Computed values

DFT-PBE gives TaSe2 (Pnma) an energy of formation of -0.40 eV/atom.

DFT-r2SCAN predicts that monoclinic HfTi₂Ni₉ (C2/m) (spin-restricted) has an energy of formation of -0.47 eV/atom.

DFT-HSE06 predicts that tetragonal Ra₂BiTaO₆ (P4/mmm) has an energy of formation of -2.44 eV/atom.

DFT-r2SCAN gives Ni3Be2Ga (P4/mmm) an energy of formation of -0.41 eV/atom.

DFT-r2SCAN gives monoclinic NaScW₂O₈ (P2) an energy of formation of -2.68 eV/atom.

Experiment gives Cu(NO3)2 (phase not stated) a formation enthalpy of -73.4 kcal/mol (298 K). r²SCAN+rVV10 gives triclinic cupric nitrate (P-1) an energy of formation of -0.41 eV/atom.

DFT-r2SCAN predicts that triclinic La₄Cu₃RuO₁₂ (P-1) has an energy of formation of -2.35 eV/atom.

DFT-r2SCAN predicts that BaZn4Al4 (F-43m) has an energy of formation of -0.08 eV/atom.